{"compound": "SrGa2S4", "space_group": "Cccm", "method": "PBEsol", "formation energy [eV/atom]": -1.20}
{"compound": "Ba2ScMn3O7", "space_group": "Pmmm", "method": "PBE+U", "largest spin moment on one atom [μB]": 4.300}
{"compound": "NaLiCr2F8", "space_group": "Immm", "system": "+2.4% biaxial strain in the (100) plane, other dimensions held", "method": "revPBE", "largest spin moment on one atom [μB]": 2.777}
{"compound": "WC-type NbN", "system": "-0.8% biaxial strain in the (10-10) plane", "method": "PET-OMat-S (machine-learned potential)", "remark": "without LO-TO splitting", "highest zone-center phonon [cm-1]": 548}
{"compound": "ZnCdC2O6", "space_group": "R-3", "method": "PBEsol", "volume [Å³/atom]": 10.4}
{"compound": "InGaAl2O6", "space_group": "Cm", "system": "+4.5% biaxial strain in the (100) plane, other dimensions held", "method": "PBE+D3(BJ)", "electron effective mass [m_e]": 0.28}
{"compound": "antiperovskite Na3OCl", "system": "on the lattice of Na3OBr", "method": "GW (G0W0 from PBE)", "calculated smallest direct gap [eV]": 3.479}
{"compound": "PtNiGeSi", "space_group": "Pm", "method": "PBE", "formation energy [eV/atom]": -0.49}